Computed values

Calculations on Li2Sc2ZrS6 (space group C2/m) with r²SCAN shifted to the HSE06 gap yield a calculated onset above band gap of 0.88 eV, an onset of direct absorption at 10 per μm of 3.20 eV, a direct absorption at 589 nm of 0.00 per μm and an efficiency of an ideal solar cell 0.5 μm thick by direct absorption of 2.8 %.
With r²SCAN+rVV10 shifted to the HSE06 gap, we obtain for KZnSbS3 (space group No. 11) a calculated onset above band gap of 0.14 eV, an onset of direct absorption at 10 per μm of 3.21 eV, a direct absorption at 589 nm of 0.00 per μm and an efficiency of an ideal solar cell 0.5 μm thick by direct absorption of 7.7 %.
Calculations on CoMnCr2O6 (space group No. 146) with r²SCAN+U shifted to the HSE06 gap yield a calculated onset above band gap of 0.02 eV, an onset of direct absorption at 10 per μm of 2.72 eV, a direct absorption at 589 nm of 0.00 per μm and an efficiency of an ideal solar cell 0.5 μm thick by direct absorption of 9.7 %.
With r²SCAN+rVV10 shifted to the HSE06 gap, we obtain for Tl2ScNpS4 (space group No. 10) a calculated onset above band gap of 0.36 eV, an onset of direct absorption at 10 per μm of 1.97 eV, a direct absorption at 589 nm of 16 per μm and an efficiency of an ideal solar cell 0.5 μm thick by direct absorption of 20.0 %.
Calculations on WMoTe2Se2 (space group No. 156) with r²SCAN+rVV10 shifted to the HSE06 gap yield a calculated onset above band gap of 0.86 eV, an onset of direct absorption at 10 per μm of 1.65 eV, a direct absorption at 589 nm of 27 per μm and an efficiency of an ideal solar cell 0.5 μm thick by direct absorption of 10.2 %.
Calculations on Ag2SnTeS2 (space group No. 36) with r²SCAN+rVV10 shifted to the HSE06 gap yield a calculated onset above band gap of 0.03 eV, an onset of direct absorption at 10 per μm of 2.04 eV, a direct absorption at 589 nm of 12 per μm and an efficiency of an ideal solar cell 0.5 μm thick by direct absorption of 31.6 %.
With r²SCAN shifted to the HSE06 gap + spin-orbit coupling, we obtain for HgBeTe2 (space group Pna21) a calculated onset above band gap of 0.25 eV, an onset of direct absorption at 10 per μm of 2.57 eV, a direct absorption at 589 nm of 3.2 per μm and an efficiency of an ideal solar cell 0.5 μm thick by direct absorption of 24.1 %.
Calculations on Ge4TeSe3 (space group No. 31) with r²SCAN+rVV10 shifted to the HSE06 gap yield a calculated onset above band gap of 0.10 eV, an onset of direct absorption at 10 per μm of 1.22 eV, a direct absorption at 589 nm of 97 per μm and an efficiency of an ideal solar cell 0.5 μm thick by direct absorption of 27.1 %.
Calculations on magnesium antimonide (Mg3Sb2) (space group No. 43) with r²SCAN+rVV10 shifted to the HSE06 gap yield a calculated onset above band gap of 0.64 eV, an onset of direct absorption at 10 per μm of 2.07 eV, a direct absorption at 589 nm of 11 per μm and an efficiency of an ideal solar cell 0.5 μm thick by direct absorption of 13.5 %.
With r²SCAN+rVV10 shifted to the HSE06 gap, we obtain for SrAuScTe3 (space group No. 11) a calculated onset above band gap of 0.18 eV, an onset of direct absorption at 10 per μm of 2.07 eV, a direct absorption at 589 nm of 11 per μm and an efficiency of an ideal solar cell 0.5 μm thick by direct absorption of 17.1 %.
Calculations on CsPbMn2Cl8 (space group No. 147) with r²SCAN+U+rVV10 shifted to the HSE06 gap yield a calculated onset above band gap of 0.15 eV, an onset of direct absorption at 10 per μm of 0.93 eV, a direct absorption at 589 nm of 9.3 per μm and an efficiency of an ideal solar cell 0.5 μm thick by direct absorption of 19.6 %.
Calculations on Ba3YU2O9 (space group No. 8) with r²SCAN+U shifted to the HSE06 gap yield a calculated onset above band gap of 0.01 eV, an onset of direct absorption at 10 per μm of 5.37 eV, a direct absorption at 589 nm of 0.00 per μm and an efficiency of an ideal solar cell 0.5 μm thick by direct absorption of 16.2 %.